DFT results

compound & symmetry & theory & remark & ΔH_mix relative to TaW3Mo2 (P4/mmm) and TaTi3Mo2 (P4/mmm) [meV atom⁻¹] \\
\hline
TaTiW2Mo2 intermetallic & I4/mmm & DFT (LDA) & doubtful: it includes the strain energy of another functional's geometry & -60.81 \\